Compound	Symmetry	Theory	Refractive index na at 589 nm	Refractive index nb at 589 nm	Real part of the refractive index for E ∥ c at 589 nm
BaNiSc₂S₄	Cmcm	r²SCAN shifted to the HSE06 gap	3.60	2.96	4.67